Formula; Symmetry; Theory; Reflectivity at 450 nm [%]; Reflectivity at 550 nm [%]; Reflectivity at 633 nm [%]; Reflectivity at 650 nm [%]
orthorhombic TiRuRhPt; Pmmm, no. 47; DFT-r2SCAN; 68; 67; 63; 63
tetragonal Mg3AgIn12; P4/mmm, no. 123; DFT-r2SCAN; 89; 90; 89; 89